LaGdPd2P2O2 (No. 99) was studied in r2SCAN meta-GGA, where its magnetic moment equals 0.00 μB per atom.

Y5Ni2Au (No. 140) was studied in r2SCAN meta-GGA, where its log moment slope with log volume equals 0.92 and its hydrostatic bulk modulus equals 67.2 GPa.

Within r²SCAN+rVV10, In3GaSb4 (No. 215) is found to have a field gradient Vzz (In) of 1.98 ×10²¹ V/m², a field gradient's asymmetry (In) of 0.00, a quadrupole coupling size (In) of 36.9 MHz, a highest NQR line (In) of 6.15 MHz, a field gradient Vzz (Ga) of 0.00 ×10²¹ V/m² and a field gradient Vzz (Sb) of 3.70 ×10²¹ V/m².

K2Mn3Cl8 (No. 166) was studied in HSE06 hybrid DFT, where its theoretical least direct gap equals 4.99 eV.